1. (0001) surface of β-Si3N4 terminated by NH2 (6.0 nm⁻²) and NH (6.0 nm⁻²), etch step (*N)ZrF3 + HF(g) + H2O(g) → *NH + H2O(g) + ZrF4(g) (HF breaking the last Zr-N back bond, with H2O as the proton's relay; once the site has reacted with 2 HF; Zr in place of the reacting Si atom; the site also has a dative bond to *NH2), simulation cell of 1.50 nm²: RPBE//r²SCAN+rVV10 (remark: r2SCAN+rVV10 missed its lab check on barriers; a higher saddle may lie on the way) activation energy Ea with respect to the adsorbed reactant state 1.12 eV, barrier height relative to the separated reactants 0.45 eV, ΔE‡_rev (adsorbed products → TS) 1.52 eV, overall activation barrier including desorption (largest uphill energy difference from any state to a later one) 1.12 eV
2. rutile TiO2 with 1 Ti replaced by Mg and 1 oxygen vacancy in a supercell of 8 formula units, lowest-energy configuration found, (101) film coherently strained to IrO2, space group P1: r²SCAN+rVV10 (remark: not checked against measurements; for one orientation of the dopants; the film keeps a shear from its dopants' order) in-plane strain ε∥ applied via the basal lattice parameter (> 0 for tension) -2.72 %, c-parameter misfit strain imposed on the film plane (+ tensile, − compressive) 5.99 %
3. wurtzite AlN (space group P63mc), Mg(Al)–Ge(Al), +1 charge state, S = 1/2, symmetry close to Cs: DFT-HSE06 net spin magnetization summed over all Al sites -0.01 electrons, net spin magnetization summed over all Ge sites 0.00 electrons, net spin magnetization summed over all Mg sites 0.03 electrons, net spin magnetization summed over all N sites 0.98 electrons
4. (2×1)-reconstructed Ge(100) with one H on every dimer atom after H→Br exchange of 3.1 per nm², removal of one surface atom as GeBr(g), surface area of 1.28 nm² per cell: RPBE//r²SCAN+rVV10 (remark: not checked against measurements; an upper bound) minimum removal energy over the sites sampled, any ligands coming from the surface 3.68 eV
5. amorphous InGaZnO_x (In/Ga/Zn molar ratio 4/1/1), O atom (bonded to 2 In, 1 Ga and 1 Zn at 1.94 to 2.43 Å), defect-free, melt-quenched sample 5: HSE06 on r²SCAN geometries (remark: such values missed their lab check; a learned potential made the glass) C_Q(¹⁷O) -2.39 MHz
6. reaction intermediate of WHBr4 + BH3 → WH2Br3 + BH2Br (ligand exchange, gas phase), spin doublet, holding both the reactant bond and the product bond: ωB97X-D3(BJ) entropy relative to the separated reactants at 298 K and 1 bar -163.3 J/(mol K), tungsten–boron interatomic distance for the additional bond joining the reactants 2.24 Å, MBO of the extra W–B bond between the two reactants 0.36, tungsten–hydrogen interatomic distance for the additional bond joining the reactants 1.95 Å, MBO of the extra W–H bond between the two reactants 0.28, net Hirshfeld charge on the first reactant moiety 0.00 e
7. an extra Au atom in hydrogenated amorphous silicon nitride (SiN:H) with 20% H, charge 0, mean over cells' lowest sites: PBEsol on r²SCAN geometries (remark: not checked against measurements; the glass is a bond-switching model; the guest binds to a flaw of the glass in some cells) dissolution energy relative to bulk Au 2.03 eV, solution energy with a gas-phase Au atom as reference -1.70 eV
8. borosilicate glass with an atomic ratio B:Si = 4:15 (modeled as Si30B8O72), one triplet O2 molecule, at rest in the lowest-energy site of one cell, centered 3.22 Å from the nearest atom of the pristine glass, shortest contact O–B 3.16 Å: r²SCAN+rVV10 (remark: the glass is a bond-switching model; the search can miss sites where the gas takes an electron or reacts) highest harmonic normal-mode frequency of the gas species with the glass network fixed 1630 cm⁻¹, 2nd largest harmonic wavenumber of the guest species with the host immobilized 70 cm⁻¹, 3rd highest guest harmonic frequency in the frozen-host approximation 60 cm⁻¹, 4th highest harmonic frequency from the guest-only partial Hessian 50 cm⁻¹, 5th highest harmonic frequency from the guest-only partial Hessian 40 cm⁻¹, 6th highest harmonic frequency from the guest-only partial Hessian 40 cm⁻¹
9. clean Cu2O(111) surface, surface O atom (bonded to Cu, and to C and Zn of the adsorbate; 1.1 Å above the adsorbate-free surface's top heavy atom) beside reacted ZnEt2 (split into C2H5Zn (on Cu and O) and C2H5O (with O from the slab, with no bond to the surface)), coverage 0.81 × 10¹⁴ cm⁻²: PBEsol ΔSCF on r²SCAN+rVV10 geometries (remark: its lab check passed, but had no case like this; another termination may be more stable; the surface is metastable, as it has a lower form; includes a rearrangement of the slab; other products may be lower) EB(O 1s) (adsorbate-free surface E_vac = 0, calibrated to one experimental line) 536.79 eV, EB(O 1s) − EB(substrate O 1s) 0.78 eV
10. wurtzite GaN, point defect B(N), net charge: -1, unpaired electrons: 1: DFT-PBEsol (remark: from a small supercell, whose images affect the defect strongly) distance between B and its 2 nearest Ga neighbours 1.97 Å, k_stretch(B–Ga) for the 2 nearest Ga atoms 10.4 eV/Å², separation between boron and its 3rd closest neighbouring gallium atom 1.97 Å, k_stretch(B–Ga) for the 3rd nearest Ga 11.2 eV/Å², d(B–Ga) for the 4th nearest Ga atom 2.00 Å, B–Ga stretching force constant for the 4th nearest Ga atom 8.5 eV/Å²
11. WSi2 (space group I4/mmm), Ga on W's site, rich limits set by the pure elements or spontaneous vacancies, ignoring other compounds: RPBE on r²SCAN geometries (remark: not checked against measurements; may not be converged with the cell's size) solution energy of Ga under W-rich conditions, relative to bulk Ga 4.20 eV, solution energy of Ga under Si-rich conditions, relative to bulk Ga 3.29 eV
12. cubic Co (space group Fm-3m), (7 -1 1)-oriented surface, unreconstructed (100) vicinal: RPBE on rescaled PBEsol geometries (remark: not checked against measurements) electron work function 4.28 eV
13. gas-phase formation of InH3 and BH2Cl from InH2Cl and BH3 via ligand exchange: collision-limit rate theory on CCSD(T)//ωB97X-D3(BJ) (remark: not checked against measurements; no saddle was found, and the real rate may be far lower) upper bound on log10 k_HPL at 100 °C (k in cm³/molecule/s) -13.6, upper bound on log10 k_HPL at 200 °C (k in cm³/molecule/s) -12.7, upper bound on log10 k_HPL at 300 °C (k in cm³/molecule/s) -12.1, upper bound on log10 k_HPL at 400 °C (k in cm³/molecule/s) -11.6
14. substitutional nitrogen (N_O) near the interface in an amorphous HfO2-on-InGaZn4O7 stack, both layers amorphous, interface 2, depth 1.7 Å into a-HfO2, 3 hafnium neighbors: DFT-HSE06 (remark: one site in one model) net magnetic moment (spin only) in charge state -1 0.00 μ_B, shortest bond length of the N atom, to Zn, charge state -1 2.076 Å, IAO charge on the nitrogen atom (q = -1) -1.11 e
15. O2 adsorbed on graphite(0001), coverage 0.77 × 10¹⁴ cm⁻², molecular state: r²SCAN+rVV10 surface deformation energy 0.00 eV, adsorbate contribution to the deformation energy 0.00 eV, E_int between the deformed adsorbate and surface -0.13 eV, Ec^nl contribution to E_ads -0.09 eV, ΔZPE of adsorption 0.01 eV, highest adsorbate harmonic frequency 1572 cm⁻¹
16. Si vacancy near the interface of nitrided SiO2 on Si(110), d = 2.7 Å into Si from interface 1, 4 bonded Si neighbours: DFT-HSE06 (remark: one site in one model; one charge is only metastable; a nearby site is lower; a lower state of another sort isn't counted; includes a wider rearrangement of the stack; its rebonding leaves an atom further out short of a bond; not converged with the cell's size; this method missed its lab check) (+2/+1) charge transition level above the Si VBM -0.10 eV, Ec − E(+2/+1), Si 1.22 eV, +2/+1 CTL referenced to the VBM of amorphous SiO2 3.38 eV, EC − Et (+2/+1, a-SiO2) 4.09 eV
17. a-InZnO (In:Zn = 1:2), O atom (bonded to 2 In and 2 Zn; 3.01 Å from the defect) at an O vacancy holding one H (charge +1; as H on metal; the missing O was bonded to 3 Zn; nearest metals Zn at 1.7 Å, Zn at 1.8 Å, Zn at 2.7 Å, Zn at 2.9 Å and Zn at 3.2 Å): HSE06 on r²SCAN geometries (remark: such values missed their lab check; a learned potential made the glass) C_Q(¹⁷O) 2.41 MHz
18. tetragonal Al1 In1 P2 (space group P-4m2), point defect Ta(In): r²SCAN with HSE06 band edges (remark: such peaks were too low in GaN) peak photon energy emitted if hole capture by the 0 charge state is radiative 1.07 eV
19. a-GaZnO (Ga:Zn = 2:1), Ga atom (bonded to 6 O at 1.93 to 2.17 Å), defect-free, melt-quenched sample 6: DFT-r2SCAN (remark: such values missed their lab check; a learned potential made the glass) ⁷¹Ga NMR quadrupolar coupling parameter C_Q 20.9 MHz, quadrupolar asymmetry parameter ηQ 0.57
20. H_i near the HfO2/GaAs(110) interface, 1.9 Å into the GaAs from interface 2, the lower (110) face of GaAs against HfO2, bonded to 1 As + 1 Ga at charge +1, bonded to 1 Ga at charge -1: DFT-r2SCAN (remark: one site in one model; includes a wider rearrangement of the stack; not converged with the cell's size; its depth differs with its charge; the same calculation in HSE06 missed its lab check) effective correlation energy U_eff at charge state 0 -0.97 eV
21. amorphous Al2O3 with an amorphous HfO2 overlayer, O atom (bonded to 3 Al at 1.77 to 1.84 Å; 3.4 Å from the defect's centre; 4.7 Å into the amorphous Al2O3 from the other interface) at an O vacancy (charge +2; 5.1 Å into the amorphous Al2O3 from the interface) in a stack: HSE06 ΔSCF (remark: atoms' shifts narrowly missed their lab check; one small model of the interface; includes a wider rearrangement of the stack) O 1s binding energy shift relative to the average inside the defect-free amorphous Al2O3 1.30 eV
22. a-InGaO (In:Ga = 3:1), random atom, free of defects: r²SCAN ΔSCF (remark: not checked against measurements; a learned potential made the glass) site-averaged Ga 2p CLS (16 sites, site BE minus mean Ga BE in the defect-free film) -0.06 eV, Ga 2p BE shift vs. the defect-free film's Ga mean (lowest of 16 sites) -0.36 eV, Ga 2p chemical shift with respect to the average Ga 2p binding energy in the defect-free film, highest of 16 sites 0.30 eV, 1σ spread of the Ga 2p core-level binding-energy shift over 16 sites 0.23 eV, ΔEB(Ga 2p) relative to the Ga average in the defect-free film (mean of the 9 sites coordinated to 4 O) -0.05 eV, ΔEB(Ga 2p) relative to the Ga average in the defect-free film (mean of the 6 sites coordinated to 5 O) -0.07 eV
23. a-GaZnO (Ga:Zn = 1:2), O atom (bonded to 1 Ga and 2 Zn; to 1 Ga and 3 Zn without the defect; 2.60 Å from the defect) at an O vacancy holding one H (charge -1; as H on metal; the missing O was bonded to 4 Zn; nearest metals Zn at 1.7 Å, Zn at 2.0 Å, Zn at 2.3 Å, Zn at 2.7 Å and Zn at 3.3 Å): HSE06 on r²SCAN geometries (remark: such values missed their lab check; a learned potential made the glass; it may ionize in a larger cell; metals trap two of the electrons, and in HSE06 such forms are almost never as stable as charge +1; includes a lasting rearrangement of the glass) C_Q(¹⁷O) 4.82 MHz
24. α-cristobalite SiO2(101) slab with single (Q3) silanols at a coverage of 4.9 nm⁻², C atom (in C16H41N4Nb; bonded to 2 H, N and C; C-N 1.50 Å, C-C 1.51 Å) of reacted Nb(NtBu)(NEt2)3 (turned into C16H41N4Nb (with H2 from the slab, on O)), coverage 0.61 × 10¹⁴ cm⁻²: HSE06 ΔSCF on r²SCAN+rVV10 geometries (remark: not checked against measurements; other products may be lower) core-level C 1s binding-energy shift (relative to C bonded to 2 H, N and C in gaseous Nb(NtBu)(NEt2)3, a mean over 6 such atoms) 0.07 eV
25. rutile SnO2 (space group P42/mnm), Nb(Sn)–In(Sn), charge +1, spin 1/2, about Cs symmetry, nucleus: Sn with 6 O at 1.99 to 2.16 Å, 2.16 Å from the atom with the most spin: r²SCAN on HSE06 geometries net spin within the atom's Voronoi cell -0.007 electrons
26. initially bare Mo(100), then modified (added N: 10.1 per nm²), recoil ejection of Mo from the surface, kick along the outward normal to the Mo atom, which has 9 Mo-Mo and 4 Mo-N bonds to the surface and lies 0.25 Å below the highest atom, 0.79 nm² cell at 0 K: DFT-r2SCAN (remark: this method missed its lab check on differences between elements' cohesive energies) neutral Mo removal energy at frozen geometry 7.60 eV
27. decomposition Si3H8* → SiH3SiH2* + SiH3* at 0.6 iPr-dad nm⁻² precoverage on Co/Si-terminated CoSi(100), 1.56 nm² cell, iPr-dad: 1,4-diisopropyl-1,4-diazabutadiene: optB88-vdW//rev-vdW-DF2 (remark: not checked against measurements; an adsorbate has partly split; an adsorbed state may be short-lived; it may split as it lands) surface reaction energy ΔE, each adsorbate in its own cell -0.50 eV
28. F-decorated V_N near the interface between Si3N4 and the polar GaN surfaces, a-Si3N4/GaN(0001) Ga-face, interface 1, 1.2 Å into the a-Si3N4: DFT-HSE06 (remark: one site in one model) net magnetic moment (spin only) in charge state 0 0.00 μ_B, shortest bond length of the F atom, to Si, charge state 0 1.614 Å, IAO charge on the fluorine atom (q = 0) -0.51 e
29. tetragonal GeO2, V(Ge)–Sb(Ge), charge -3, atom: O with 1 Ge at 1.77 Å and 1 Sb at 1.86 Å, 1.9 Å from the defect: DFT-r2SCAN ground-state q_Bader(O) -1.24 e, Δq_Bader(O) relative to the pristine bulk 0.05 e
30. a 6-layer stack of BN in Ab Bc Ca Bc Ca Ab stacking, sites lettered from the bottom, anions in capitals: DFT (LDA) (remark: not checked against measurements; the LDA lacks long-range dispersion) interlayer binding energy per unit area per interface 10.28 meV/Å^2
31. elementary step Al(CH3CH(CH2)CH3)3Br* + TaBr4* → Al(CH3CH(CH2)CH3)2Br* + Ta(CH3CH(CH2)CH3)Br4* on the Al termination of Al3Ta(110): harmonic transition-state theory on r²SCAN+rVV10//rev-vdW-DF2 (remark: the same calculation in rev-vdW-DF2 missed its lab check on barriers; a much lower path may exist) log10 of the site-normalized forward rate constant in s⁻¹ at unit coverages, 200 °C -8.4, log10 of the site-normalized forward rate constant in s⁻¹ at unit coverages, 300 °C -4.9, log10 of the site-normalized forward rate constant in s⁻¹ at unit coverages, 400 °C -2.4, log10(k_rev/s⁻¹) at 300 °C, per site at unit coverages -0.5
32. β-Ga2O3 (space group C2/m), Ti(Ga)–Ge(Ga), charge +1, spin 1/2, on the Ga site with 4 O at a mean 1.84 Å and the Ga site with 6 O at a mean 2.00 Å, about C1 symmetry, nucleus: Ti with 6 O at 1.96 to 2.13 Å, part of the defect and with the most spin: PBEsol on HSE06 geometries (remark: not checked against measurements) ⁴⁷Ti QCC 18.6 MHz